{"formula": "YB₆ (yttrium hexaboride)", "sg": "#221", "case": "substitutional Bi on the Y site, 1 in 8", "xc": "hybrid DFT (HSE06)", "density of states within about 0.4 eV of the Fermi energy [states/eV per atom]": 0.161}